Simulation summary

Task: estimate the HSE06 result for cubic Ga4PBi3 in P-43m (keeping the Ga4AsBi3 lattice).
Answer: average DOS within approximately ±0.2 eV of the Fermi level 0.024 states/eV per atom

Q: What does PET-OMat-S (machine-learned potential) give for tetragonal V2Cr3 intermetallic in I4/mmm?
A: The modulus of rigidity (Hill average) is 64.88 GPa, the aggregate Young's modulus Y (VRH) is 176.7 GPa, the elastic stiffness coefficient c11 is 376.9 GPa, the elastic stiffness coefficient c12 is 132.3 GPa, the elastic stiffness coefficient c13 is 132.3 GPa and the elastic stiffness coefficient c33 is 371.8 GPa.